Calculated properties

Q: What does HSE06+D3 give for wurtzite AlP (No. 186)?
A: The average volume per atom is 19.9 Å³/atom.

Q: What does our DFT code (LDA) give for ⅔ OCH3 + ⅓ F on Si(111) at +1% strain?
A: The reaction energy for surface grafting is -0.758 eV per site and the IE is 4.50 eV.

Q: What does DFT (r2SCAN) give for SrTh<sub>3</sub>Au<sub>2</sub> (No. 123)?
A: The formation enthalpy is -0.50 eV/atom.

Q: What does DFT (r2SCAN) give for Na<sub>4</sub>BaO<sub>3</sub> (No. 146)?
A: The formation enthalpy is -1.65 eV/atom.

Task: estimate the r2SCAN+rVV10 result for AcAlN2 (P3121).
Answer: average volume per atom 15.6 Å³/atom

Q: What does DFT (r2SCAN) give for TiWAlB6 (R3m)?
A: The average volume per atom is 8.5 Å³/atom.

Task: estimate the effective-mass theory with HSE06 parameters and dopant level, in ionisation statistics result for GaP with 1×10¹³ cm⁻³ Zn at +0.6% strain.
Answer: freeze-out temperature 56.5 K

Q: What does DFT (r2SCAN) give for Pt<sub>8</sub>In<sub>2</sub>P (No. 123)?
A: The formation enthalpy is -0.48 eV/atom.

Task: estimate the r2SCAN+rVV10 result for BaBeSe<sub>2</sub> (No. 15).
Answer: net spin moment 0.00 μB per atom

Q: What does r2SCAN+U ΔSCF, scaled to measurement give for cubic perovskite LiBaH<sub>3</sub>?
A: The lowest Eu²⁺ 4f–5d absorption energy is 2.75 eV and the photon energy of the Eu²⁺ 5d–4f luminescence is 2.36 eV.

Q: What does DFT (r2SCAN) give for Lu<sub>4</sub>Pd<sub>3</sub> (No. 139)?
A: The mass density is 11.23 g/cc, the E<sub>hull</sub> (compound itself excluded from the hull) is 40 meV atom⁻¹, the E<sub>coh</sub> is 5.02 eV/atom and the electronic DOS g(E<sub>F</sub>) is 0.67 per eV per atom.

Task: estimate the r2SCAN+rVV10 result for the (100) surface of half-Heusler YPdSb (F-43m).
Answer: E<sub>surf</sub> 1.31 J/m^2

Q: What does DFT (r2SCAN) give for K4ZnBeO4 (I222) (remark: without LO-TO splitting)?
A: The highest Γ-point phonon frequency is 637 1/cm.

Q: What does DFT (r2SCAN) give for ThNiAs<sub>2</sub> (No. 129)?
A: The mass density is 9.37 g/cc, the E<sub>hull</sub> (compound itself excluded from the hull) is 52 meV atom⁻¹, the E<sub>coh</sub> is 5.07 eV/atom and the electronic DOS g(E<sub>F</sub>) is 0.85 per eV per atom.

Q: What does VASP (PBE) give for an A-type CoSi<sub>2</sub> contact on silicon doped to 3 × 10²⁰ cm⁻³ with 2/3 monolayer of boron in atomic plane 2?
A: The Fermi-level penetration into the slab's own bands is 0.00 eV, the log10 of the n-type specific contact resistance is -8.78 Ω cm² and the common logarithm of the p-contact specific contact resistance is -9.12 Ω cm².

Q: What does DFT (r2SCAN) give for BeGa2O4 (I-42d)?
A: The formation enthalpy is -2.30 eV/atom.